r²SCAN gives ZnSbAsO6 (space group P42nm) a theoretical Eg^dir of 1.32 eV.
r2SCAN+rVV10 gives Bi4SeS2 (space group R-3m) a bandwidth of hyperbolic dispersion of 0.00 eV, a chroma in the L*a*b* color space of 8, a L* of 73, a color coordinate a* of -1, a CIELAB b* of -8 and a solar absorptance of a flat surface of 53 %.
r2SCAN+rVV10 gives Cd2Ge2As3P (space group C2) a magnetic moment per atom of 0.00 Bohr magnetons per atom.
r²SCAN gives NiMn2N3 (space group Immm, No. 71) a shear modulus of elasticity of 135 GPa and a modulus of elasticity of 340 GPa.
r²SCAN gives CaDy2Ta2WN6 (space group Pnma, No. 62) a formation energy of -1.43 eV per atom.
r²SCAN gives the ErScZr2Ru4(103) surface (space group P4/mmm, No. 123) a specific surface energy of 2.31 J/m^2.
r2SCAN+U predicts that K4Cu6O5 (space group P-62c, No. 190) has a shear modulus of elasticity of 12 GPa and a modulus of elasticity of 31 GPa.
r²SCAN gives W3Re4Ir (space group P-6m2, No. 187) a magnetic moment per atom of 0.00 Bohr magnetons per atom.
Boltzmann equation in PET-OMat, on a structure that the potential relaxed and DFT didn't predicts that V15F32 (space group P-1, No. 2) (temperature: 300) has an average phonon broadening relative to mode frequency at 300 K from the BTE with a machine-learning force field of 1.36 %, a relative coherence contribution to the lattice thermal conductivity at 300 K (BTE, machine-learned potential) of 13.33 %, a proportion of heat-carrying phonon scattering due to 4-phonon interactions at 300 K (Peierls-Boltzmann equation, machine-learning force field) of 5.4 % and a Λ50 at 300 K (phonon BTE, MLIP) of 29.4 nm.
Boltzmann equation in PET-OMat, on a structure that the potential relaxed and DFT didn't predicts that FeAl2(PO4)3 (space group P-1, No. 2) (temperature: 300) (remark: without scattering by spins) has a phononic thermal conductivity κph parallel to the crystallographic b axis at 300 K from the BTE with a machine learning potential (MLP) of 4.64 W/mK and a c-axis lattice thermal conductivity at 300 K from the Boltzmann transport equation with a machine-learned potential of 4.48 W/mK.
r²SCAN predicts that the CaGa4O7(201) surface (space group C2/c, No. 15) has a specific surface energy of 1.20 J/m^2.
r2SCAN+U+rVV10 predicts that Ni2MnCl6 (space group P-3m1, No. 164) (remark: the magnetic order is undecided) has a maximum local magnetic moment of 4.46 μ_B, a magnetisation μ0M of 0.00 T and a ferromagnetic stabilization energy relative to the lowest competing magnetic order of -1 meV per magnetic atom.
GGA-PBEsol predicts that TiW6Re3 (space group P4/mmm, No. 123) has a shear modulus of elasticity of 154 GPa and a modulus of elasticity of 398 GPa.
r²SCAN predicts that MgMnPd (space group P4/nmm, No. 129) has a formation energy of -0.45 eV per atom.
r²SCAN predicts that Sr3W2O7 (space group I4/mmm, No. 139) has a crystallographic density Dx of 7.56 g/cm3, an E_hull (compound itself excluded from the hull) of 168 meV atom⁻¹, an E_coh per atom of 6.08 eV per atom and a DOS(EF) of 0.33 per eV per atom.
r²SCAN gives MgGe(BO3)2 (space group R-3, No. 148) (temperature: 300) a phonon thermal conductivity κph in the direction where it is highest, from the Boltzmann equation with r2SCAN at 300 K of 21.78 W/mK, an isotropic average of the lattice thermal conductivity tensor at 300 K without isotopic disorder (phonon Boltzmann equation, r2SCAN meta-GGA) of 19.73 W/mK, a r2SCAN BTE 4ph share of heat-carrying phonon scattering at T = 300 K of 3.0 %, a Λ50 at 300 K (phonon BTE, r2SCAN) of 40.3 nm, a BTE-calculated LTC along the a axis at 300 K using r2SCAN of 21.78 W/mK and a κph(300 K) parallel to b from the Peierls–Boltzmann equation at the r²SCAN level of 21.78 W/mK.
r2SCAN+rVV10 predicts that the Ba3PbSe4(310) surface (space group Pm-3m, No. 221) has a specific surface energy of 0.51 J/m^2.
r2SCANh gives ordered ZnTe0.75S0.25 (space group Pmc21, No. 26) a magnetic moment per atom of 0.00 Bohr magnetons per atom.
r²SCAN gives Ti3GeO (space group Cmcm) a crystallographic density Dx of 5.79 g/cm3, an E_coh per atom of 5.70 eV per atom and a DOS(EF) of 0.462 per eV per atom.
r2SCAN+rVV10 gives SbAsSe3 (space group C2, No. 5) a theoretical band gap Eg of 0.74 eV.
r²SCAN predicts that the (10-2) surface of Pb3MoO6 (space group P-1) has a specific surface energy of 0.30 J/m^2.
the Bethe-Salpeter equation for an X-ray absorption spectrum (on r2SCAN's bands) predicts that Nd(NO3)(OH)2 (space group P-1, No. 2) has a BSE-calculated cross-section σ at the first peak of the nitrogen K-edge NEXAFS spectrum of 7.16 Mb.
r²SCAN predicts that LiMgAg6 (space group Fm-3m) (spin-orbit: if heavy) has an electrical resistivity of a square nanowire 8 nm wide at 300 K (r2SCAN, with any SOC correction) of 14.5 μΩ·cm.
r²SCAN predicts that Sc6SeS4 (space group C2/m, No. 12) has a crystallographic density Dx of 3.76 g/cm3, an E_hull (compound itself excluded from the hull) of 31 meV atom⁻¹, an E_coh per atom of 5.36 eV per atom and a DOS(EF) of 0.50 per eV per atom.